Calculated properties

## amorphous Al2O3 with 7.2 OH per nm², Hf(NO3)4 adsorbed, 1.11 nm² cell, gas at 10 Pa
transition-state theory on r2SCAN+rVV10 results
remark: not checked against measurements; includes a surface proton's move; one patch of a glass that a learned potential made; the slab has a lower form
log10 of the equilibrium fractional coverage by the intact molecule, ignoring reactions (250 °C): 0.0

## Zr(NMe2)4 adsorbed on fluorinated monoclinic HfO2(-111), with 18.3 F per nm², adsorbed without dissociation, 0.76/nm²
HSE06-D3//r2SCAN+rVV10 results
remark: not checked against measurements; the surface is metastable, as it has a lower form; a bond of the surface opens
adsorption energy (negative if bound): -2.76 eV

## gas-phase silyl group transfer between WOCl₄ and Si₂H₆ producing WO(SiH₃)Cl₃ and SiH₃Cl
ωB97M-V//ωB97X-D3(BJ) results
remark: not checked against measurements
reaction enthalpy at 298 K: -32.9 kJ/mol
Gibbs energy of reaction at 100 °C and 1 bar: -37.4 kJ/mol
Gibbs energy of reaction at 200 °C and 1 bar: -38.2 kJ/mol
Gibbs energy of reaction at 300 °C and 1 bar: -39.0 kJ/mol
Gibbs energy of reaction at 400 °C and 1 bar: -39.7 kJ/mol

## SiO₂/Si(001) (model 2), Si atom (bonded to 2 O at 1.65 to 1.67 Å and 2 Si at 2.33 to 2.45 Å; 4.3 Å from the defect's centre; 0.4 Å into the amorphous SiO2 from the interface) at interstitial H (charge -1; 3.1 Å into the Si from the interface) in a stack
r2SCAN ΔSCF on HSE06 geometries results
remark: atoms' shifts narrowly missed their lab check; one small model of the interface; the frozen core made Si's shifts 12% too large in test molecules; includes this model's interface dipole
core-level Si 2p binding-energy shift (relative to the mean line inside the Si without the defect): 1.58 eV